First-principles data

Q: What does RPBE ΔSCF on r²SCAN+rVV10 geometries give for an N atom (bonded to 2 Ru and Al of the surface) of reacted NF3 (split into N (on Al and Ru) and 3 × F (on Al and Ru)) on clean RuAl(110) (coverage 1.00 per nm²) (remark: its lab check passed, but had no case like this; other products may be lower)?
A: The core-level N 1s binding energy (from the Fermi level, calibrated to one measured line) is 397.05 eV.

Q: What does harmonic transition-state theory on RPBE//rev-vdW-DF2 give for SiCl* → Cl* + Si* on Si-precovered Rh(211) (23.4 Si atoms/nm²) (1.07 nm² cell) (remark: the surface itself rearranges; the layer rearranges into a lower form than its reference; an adsorbed state may be short-lived; the layer has a lower arrangement that the search missed; the barrier may be far too high, as the path may not begin at the reactant's lowest pose; counts from the reactant's rearranged layer; the top may be too high, as its layer is in a higher form than the reactant's; only an estimate, as no saddle converged; may be too fast, as any rise to the separated fragments isn't counted)?
A: The log10 of the forward rate constant in s⁻¹ (200 °C) is 3.4, the log10 of the forward rate constant in s⁻¹ (300 °C) is 5.0 and the log10 of the forward rate constant in s⁻¹ (400 °C) is 6.2.

Q: What does CCSD(T)//PBE0-D3(BJ) give for the gas-phase reaction GaCl2(SH) → GaCl2 + SH (remark: not checked against measurements)?
A: The bond dissociation enthalpy at 298 K is 339.2 kJ/mol.

Task: estimate the ωB97X-D3(BJ) result for the reactant complex of the gas-phase reaction Si(CH3)2(N(CH3)2)2 + Si(OH)(NH2)3 → Si(CH3)2(N(CH3)2)(OSi(NH2)3) + HN(CH3)2 (singlet; second reactant: a molecular model of a silanol on nitride; surface modeled: silicon nitride).
Answer: entropy at 298 K and 1 bar relative to the separated reactants -187.1 J/(mol K) and total Hirshfeld charge on the first reactant's atoms 0.09 e

Q: What does CCSD(T)//ωB97X-D3(BJ) give for the gas-phase ion-pair formation e⁻ + C3H6 → allyl⁺ + H⁻ + e⁻ (parent molecule: propene, allyl: allyl radical) (remark: not checked against measurements)?
A: The thermochemical threshold energy at 0 K is 11.09 eV.

Task: estimate the PBEsol ΔSCF on r²SCAN+rVV10 geometries result for a surface W atom (bonded to 10 W, and to Cl and Mo of the adsorbate; level with the adsorbate-free surface's top heavy atom; one of 2 alike) beside reacted MoO2Cl2 (split into ClMoO2 (on W) and Cl (on W)) on uncovered (110) face of tungsten (coverage 0.88 per nm²) (remark: its lab check passed, but had no case like this; other products may be lower).
Answer: core-level W 4f7/2 binding energy (from the Fermi level, calibrated to one measured line) 31.16 eV and core-level W 4f7/2 binding-energy shift (relative to the substrate's own line) -0.23 eV

Task: estimate the DFT (PBEsol) result for erbium-doped Hf₀.₅Zr₀.₅O₂, monoclinic P21/c polymorph, 12.5% cation-site substitution, 3.12% of O sites vacant as compensation (stress-free, one quasi-random Hf14Zr14Er4O62 cell).
Answer: mean static permittivity (at fixed strain) 18.9, lowest principal static permittivity (at fixed strain) 16.3, middle principal static permittivity (at fixed strain) 19.4 and highest principal static permittivity (at fixed strain) 21.1

Q: What does B2GP-PLYP-D3(BJ)//ωB97X-D3(BJ) give for dissociative electron attachment to gas-phase AsFCl₂ yielding F⁻ and AsCl₂ (remark: not checked against measurements)?
A: The thermochemical threshold energy at 0 K is 1.12 eV.

Task: estimate the B2GP-PLYP-D3(BJ)//ωB97X-D3(BJ) result for the gas-phase dissociative ionization e⁻ + GaMe2(iBu) → GaMe(iBu) + CH3⁺ + 2 e⁻ (remark: not checked against measurements).
Answer: thermochemical threshold energy at 0 K 12.94 eV

Q: What does LC-ωPBE-D3(BJ)/SMD//B3LYP-D4 with no outer waters give for the aqueous conversion of [Mn(C2O4)(H2O)4] (octahedral, sextet, ligand bound by 2 carboxyl O) to [Mn(C2O4)(H2O)5] (pentagonal bipyramidal, sextet, ligand bound by 2 carboxyl O) (balanced by liquid water; ligand, in any protonation state: oxalate) (remark: not checked against measurements)?
A: The standard Gibbs energy change at 25 °C is 25.6 kJ/mol.

Task: estimate the r²SCAN+rVV10//rev-vdW-DF2 result for Hf2Al3 (Fdd2).
Answer: harmonic enthalpy of formation at 298 K -0.480 eV/atom

Q: What does optB88-vdW//rev-vdW-DF2 give for the decomposition of chemisorbed or physisorbed SiHCl₂ to surface-bound SiHCl and Cl on Co/Si-terminated CoSi(100) (remark: not checked against measurements)?
A: The reaction energy (each species adsorbed separately) is 0.11 eV.

Q: What does one-shot HSE06 on r²SCAN+rVV10 orbitals and geometries give for a free-standing (101) film of 6 cation layers cut from rutile (P42/mnm) SnO2 (with 1 × (3 O replaced by 2 N) on each face per 27 Å² cell) (remark: not checked against measurements; the k-mesh can miss a band edge)?
A: The ionisation energy (mean of both faces) is 7.41 eV.

Task: estimate the r²SCAN + T-matrix and Boltzmann transport result for platinum incorporated on the magnesium sublattice (PtMg) in MgO (magnesium oxide) (neutral, 2 unpaired electrons) (remark: this method missed its lab check; leaves out scattering by the defect's spin or reorientation).
Answer: lattice thermal conductivity at 300 K (1e17 defects/cm³) 53.7 W/(m K), lattice thermal conductivity at 300 K (1e18 defects/cm³) 53.3 W/(m K), lattice thermal conductivity at 300 K (1e19 defects/cm³) 50.1 W/(m K), lattice thermal conductivity at 300 K (1e20 defects/cm³) 37.3 W/(m K) and lattice thermal conductivity at 300 K (1e21 defects/cm³) 15.0 W/(m K)

Task: estimate the RPBE on r²SCAN+rVV10 geometries result for a shorted capacitor of wurtzite AlN (0001) between Zr-ended ZrB2(0001) electrodes (8 cation planes thick, AlB2-type ZrB2 strained to fit the film, abrupt single-domain model) (remark: not checked against measurements).
Answer: out-of-plane electric field in the film (negative if it opposes the polarization) 11.8 MV/cm

Task: estimate the PBE0-D3(BJ) result for gaseous AlHMe2.
Answer: dipole moment 0.67 D, HOMO energy -7.76 eV, calculated HOMO-LUMO gap 6.87 eV, zero-point energy 201.6 kJ/mol, standard entropy at 298 K 316 J/(mol K) and harmonic wavenumber of the strongest infrared band 776 cm-1

Task: estimate the optB88-vdW//rev-vdW-DF2 result for the reaction Ru(cymene)(tmm)(g) + 4 CH3CH2OH(g) → Ru(s) + 4 CH3CHO(g) + 7 C2H4(g) (cymene: p-cymene, tmm: trimethylenemethane) (remark: this method missed its lab check, putting depositions too far uphill).
Answer: electronic reaction energy 5.25 eV, reaction free energy with each gas at 1 bar (200 °C) -0.43 eV, reaction free energy with each gas at 1 bar (300 °C) -1.45 eV and reaction free energy with each gas at 1 bar (400 °C) -2.46 eV

Task: estimate the DFT (r2SCAN) result for a Ga atom (bonded to 4 O at 1.82 to 1.90 Å) (the lower in coupling of 2 such) in amorphous mixed oxide of indium, gallium and zinc in the atomic proportions 2:3:1 (defect-free, quenched sample 1) (remark: such values missed their lab check; a learned potential made the glass).
Answer: quadrupole coupling C_Q of ⁷¹Ga 11.5 MHz and field-gradient asymmetry η 0.54

Task: estimate the r²SCAN on rescaled PBEsol geometries result for a free-standing 0.69 nm thick (110) film of Pt (Fm3̄m) (5 atomic layers, 300 K, current along [001]) (remark: not checked against measurements).
Answer: ballistic conductance per width 16.1 G₀/nm, ballistic conductance per cross-sectional area 1.79 ×10¹⁵ S/m², ratio to the bulk's ballistic conductance per area 0.865 and ratio to the bulk's conductivity (at the same constant relaxation time) 0.663

Task: estimate the r²SCAN-D4//ωB97X-D3(BJ) result for the gas-phase dissociative ionization e⁻ + BMeF → BMe⁺ + F + 2 e⁻ (remark: not checked against measurements).
Answer: thermochemical threshold energy at 0 K 14.71 eV

Task: estimate the HSE06 on r²SCAN geometries result for an In atom (bonded to 5 O; 3.78 Å from the defect) at an O vacancy holding one H (charge -1; as H on metal; the missing O was bonded to 1 In, 1 Ga and 1 Zn; nearest metals In at 1.5 Å, Ga at 1.6 Å, Ga at 2.6 Å, Ga at 3.5 Å and Ga at 3.6 Å) in amorphous InGaZnO4 (remark: such values missed their lab check, which had only other elements; a learned potential made the glass; the structure isn't a minimum in HSE06; metals trap two of the electrons, and in HSE06 such forms are almost never as stable as charge +1).
Answer: quadrupole coupling C_Q of ¹¹⁵In 263 MHz

Q: What does r²SCAN+rVV10 give for In adatom on substrate-free graphene with a V_2 (divacancy) defect (remark: not checked against measurements; a trap on the path costs more to leave; leaving the opening costs more)?
A: The barrier to pass through the sheet from where it lands is 0.50 eV.

Q: What does rev-vdW-DF2 give for SiClF₂ on Si-terminated RhSi(011) (MnP prototype, axes b < a < c) (remark: this method missed its lab check; some starts fell apart, so it may be short-lived)?
A: The formation energy (against HF(g), SiH4(g), HCl(g) and H2(g)) is -4.48 eV.

Q: What does ωB97M-V/SMD//B3LYP-D4 give for the second intermediate in the aqueous cleavage of the Ge-Ge bond of GeF3-GeH3 (a cluster model of germanium) by F⁻ (3 further explicit waters, etchant at 1 mol/L, associative path; at this point: adduct)?
A: The Ge-Ge Wiberg bond order (bond to the leaving group) is 0.88, the intrinsic atomic orbital charge on the central Ge is 1.49 e, the intrinsic atomic orbital charge on the leaving Ge is 0.20 e and the Ge-O Wiberg bond order (new bond) is 0.30.

Task: estimate the PBE0-D3(BJ)//ωB97X-D3(BJ) result for the gas-phase dissociative electron attachment e⁻ + GeH(NMe2) → Ge(NMe2) + H⁻ (remark: not checked against measurements).
Answer: thermochemical threshold energy at 0 K 2.25 eV

Task: estimate the r²SCAN+rVV10 result for tricarbonyl(2,3-dimethylbutadiene)ruthenium adsorbed on Co(0001), with a full layer of H in fcc hollows (coverage 1.19 per nm², intact) (remark: not checked against measurements).
Answer: adsorption energy (negative if bound) -0.67 eV

Task: estimate the HSE06 on r²SCAN+rVV10 geometries result for t-HfO₂ (space group P42/nmc) co-doped with 6.25% Y and 3.12% Ce on cation sites plus 1.56% compensating V_O per O site (stress-free, one quasi-random Hf29Y2CeO63 cell) (remark: the same calculation in r2SCAN+rVV10 missed its lab check).
Answer: energy relative to the polar Pca21 phase 31.9 meV per formula unit

Q: What does harmonic transition-state theory on RPBE//rev-vdW-DF2 give for the reaction Al(C2H5)Cl* → AlCl* + C2H5* on Al-terminated θ-CuAl2(001)?
A: The log10 of the forward rate constant in s⁻¹ (200 °C) is 6.5, the log10 of the forward rate constant in s⁻¹ (300 °C) is 7.6, the log10 of the forward rate constant in s⁻¹ (400 °C) is 8.4 and the log10 of the backward rate constant in s⁻¹ (300 °C, per site at unit coverages) is 10.4.

Q: What does DFT (r2SCAN) give for YRu₂Si₂ (yttrium ruthenium silicide) (I4/mmm) (remark: not checked against measurements)?
A: The share of the Fermi surface area (closed hole pockets) is 78 % and the share of the Fermi surface area (open sheets) is 22 %.

Q: What does optB88-vdW//r²SCAN+rVV10 give for the reaction MoCp2H2 → MoH(C5H5)2* + H* (MoCp2H2 = bis(cyclopentadienyl)dihydridomolybdenum) at a full inhibitor layer of bis(dimethylamino)dimethylsilane (bound by SiMe2(NMe2)2 → SiC6H17N2* + ½ H2; 2.0 per nm²), less one molecule per cell, on bare Mo(110) (1.54 nm² cell) (remark: not checked against measurements)?
A: The transition-state energy (relative to the separated reactants) is -1.73 eV, the activation barrier (from the adsorbed state) is 0.31 eV, the shift of the transition-state energy by the inhibitor (inhibited less uninhibited surface, each at its best site) is 1.02 eV and the reaction energy (from the separated reactants to the adsorbed products) is -2.45 eV.

Task: estimate the transition-state theory on rev-vdW-DF2//r²SCAN+rVV10 result for the reaction Mo(C6H6)2 → C12H11Mo* + H* (by C-H scission, with the H going to the surface's N) on clean TiN(100) (1.16 nm² cell, gas at 10 Pa) (remark: this method missed its lab check on sticking probabilities; with estimated vibrations).
Answer: log10 of the rate constant of the reaction from the adsorbed state in s⁻¹ (250 °C) 2.5

Q: What does r²SCAN+rVV10 give for a C atom (bonded to 3 H and O) of intact adsorbed MeOH on clean C54-TiSi₂(001) (coverage 0.64 per nm²) (remark: the thin slab distorts; the surface is metastable, as it has a lower form)?
A: The bond length C-H is 1.09 Å, the bond length C-O is 1.44 Å and the height above the adsorbate-free surface's top heavy atom is 3.2 Å.